Calculated properties

Compound & Symmetry & Case & Theory & Remark & Formation energy [eV] \\
\hline
N5 Sc3 Y2 & R$\bar{3}$m, no. 166 & neutral Y vacancy (V$_\text{Y}$), 30-atom supercell, elemental reference states & PET-OMat-S (machine-learned potential) & - & 8.1 \\
Ga1 In1 N2 & P3m1, no. 156 & neutral N vacancy (V$_\text{N}$) (next to 1 Ga and 3 In), 36-atom supercell, elemental reference states & DFT (PBEsol) & - & 1.5 \\
CaF2-type PtAl$_{2}$ & - & neutral O in an interstitial position (O$_\text{i}$), 24-atom supercell, Pt-rich conditions & DFT (PBEsol) & - & -1.5 \\
Cd1 In4 O8 Zn1 & F$\bar{4}$3m, no. 216 & neutral native O interstitial (O$_\text{i}$), 28-atom supercell, elemental reference states & DFT (PBE) & doubtful: it includes the strain energy of another functional's geometry & 1.9 \\
B2 O6 Pb1 Sn1 & R$\bar{3}$, no. 148 & neutral Pb-on-Sn antisite defect (Pb$_\text{Sn}$), 40-atom supercell, elemental reference states & DFT (PBEsol) & - & 2.7 \\
Al2 As1 In1 Sb2 & I$\bar{4}$m2, no. 119 & neutral native In interstitial (In$_\text{i}$), 30-atom supercell, elemental reference states & SCAN & doubtful: it includes the strain energy of another functional's geometry & 2.7 \\
Al4N3P & P3m1 & neutral Al vacancy (site 4 of 4), 32-atom cell, from the pure elements & MACE-MPA-0 (machine-learned potential) & - & 3.7 \\
Ag3Cu3Sn2 & Pm & neutral Ag vacancy (site 2 of 3), 32-atom cell, from the pure elements & DFT (r2SCAN) & - & 0.2 \\
Pt1 S1 Se1 & P3m1, no. 156 & neutral Pt vacancy (V$_\text{Pt}$) (next to 6 S), 36-atom supercell, elemental reference states & rev-vdW-DF2 & - & 3.5 \\
C1 Hf1 N3 Ti3 & P4/mmm, no. 123 & neutral Ti-on-Hf antisite defect (Ti$_\text{Hf}$), 32-atom supercell, elemental reference states & DFT (PBE) & - & -0.1 \\
calcite-type GaBO3 & R-3c & neutral Ga vacancy, 40-atom cell, from the pure elements & PET-OMat-S (machine-learned potential) & - & 9.3 \\
Bi1 I1 Se1 & Pnma, no. 62 & neutral I-on-Se antisite defect (I$_\text{Se}$), 24-atom supercell, elemental reference states & SevenNet-l3i5 (machine-learned potential) & doubtful: it includes the strain energy of another functional's geometry & 0.5 \\
Mg1 O2 Zn1 & C2, no. 5 & neutral Mg vacancy (V$_\text{Mg}$) (site 2 of 3), 36-atom supercell, elemental reference states & SevenNet-l3i5 (machine-learned potential) & - & 7.8 \\
Al1 Co1 Cu2 & R$\bar{3}$m, no. 166 & neutral Al vacancy (V$_\text{Al}$), 36-atom supercell, elemental reference states & DFT (PBEsol) & - & 0.3 \\
In3GaSe3S & P3m1 & neutral Ga-on-Se antisite (site 1 of 3), 32-atom cell, from the pure elements & PET-OMat-S+D3(BJ) (machine-learned potential) & - & 2.6 \\
Ga3 In1 N4 & P3m1, no. 156 & neutral In vacancy (V$_\text{In}$), 32-atom supercell, elemental reference states & DFT-LDA & doubtful: it includes the strain energy of another functional's geometry & 6.2 \\
Ge1 Sn1 Te2 & P4/mmm, no. 123 & neutral Te vacancy (V$_\text{Te}$) (next to 2 Ge and 4 Sn), 32-atom supercell, elemental reference states & PET-OMat-S (machine-learned potential) & - & 2.0 \\
Ni1 Pd2 Pt1 Si4 & Pm, no. 6 & neutral Pt vacancy (V$_\text{Pt}$) (site 1 of 2), 32-atom supercell, elemental reference states & vdW-DF2 & doubtful: it includes the strain energy of another functional's geometry & 0.6 \\
Al1 As3 Ga2 In3 P3 & P31m, no. 157 & neutral H in an interstitial position (H$_\text{i}$), 36-atom supercell, elemental reference states & PET-OMat-S+D3(BJ) (machine-learned potential) & - & 1.0 \\
willemite-II Si$_{3}$N$_{4}$ & I$\bar{4}$3d, no. 220 & neutral Si vacancy (V$_\text{Si}$), 28-atom supercell, Si-rich conditions & PET-OMat-S (machine-learned potential) & - & 10.1 \\
Mg3 Sb2 & P$\bar{3}$m1, no. 164 & neutral Sb vacancy (V$_\text{Sb}$), 45-atom supercell, Sb-rich conditions & DFT-LDA & doubtful: it includes the strain energy of another functional's geometry & 2.4 \\
In3GaS6 & R3 & neutral In interstitial, 30-atom cell, from the pure elements & SevenNet-0 (machine-learned potential) & - & 0.3 \\
C4 Ta3 Zr1 & Pm$\bar{3}$m, no. 221 & neutral C vacancy (V$_\text{C}$) (next to 6 Ta), 32-atom supercell, elemental reference states & AM05 & doubtful: it includes the strain energy of another functional's geometry & 0.1 \\
VBC & P-6m2 & neutral B interstitial, 36-atom cell, from the pure elements & DFT-LDA & - & 2.7 \\